Q: What does r2SCAN give for substitutional Cu on the Sc site at the Al$_3$Sc(111)/Ti(0001) coincidence interface (substituting for Sc 3.6 Å from the interface plane, one solute atom per 0.87 nm², matched at 1:4 surface cells, rotated by 0°, Ti strained by -1.6% and -1.6%) (remark: not checked against measurements; an idealized interface, with no sites tried inside the Ti)?
A: The bulk-to-segregation-site energy difference for the solute, substitutional in bulk Al$_3$Sc as reference (negative = exothermic segregation) is -0.12 eV.